| Crystal | Space group | Case | Theory | Result | lab value |
|---|---|---|---|---|---|
| Mg8TiHg7 | I4/mmm | - | DFT-r2SCAN | modulus of rigidity (G) 25 GPa; E-modulus 65 GPa | - |
| Cs2HgTe | Fm-3m | - | r2SCAN+rVV10 | formation energy per atom -0.94 eV per atom | - |
| Cu2RhGeSe4 | I-42m | (001) surface | RPBE | ΔE_H (RPBE) 0.02 eV | - |
| CaAg5Al7 | Imm2 | - | DFT-r2SCAN | incompressibility 92 GPa | - |
| Ta2Ni23CuIn4Te4 | Amm2 | - | DFT-r2SCAN | mass density 9.68 g/cm3; formation energy with respect to competing phases 30 meV/atom; cohesion energy 4.45 eV per atom; N(EF) 0.33 per eV per atom | - |
| GeS | I4_1/acd | - | DFT-HSE06 | calculated E_gap 1.62 eV | GeS (orthorhombic, Pnma): band gap 1.65 eV (direct) |
| Sc8B8N3Cl | R3m | - | DFT-r2SCAN | calculated E_gap 0.00 eV | - |
| Ba3Ir2O9 | R-3m | - | DFT-HSE06 | calculated E_gap 1.97 eV | - |
| K2NaSrCaY3Mn4O16 | P1 | - | DFT-r2SCAN | modulus of rigidity (G) 63 GPa; E-modulus 160 GPa | - |
| Sc2Hf8Sn2N9 | P4/mmm | - | DFT-r2SCAN | volume per atom 13.7 Å³ per atom | - |
| gamma-Ni2SiO4 | - | (100) slab | r2SCAN+U | surface energy σ 1.62 J m⁻² | - |
| Be4ThN4 | P42/mmc | - | DFT-r2SCAN | formation energy per atom -1.32 eV per atom | - |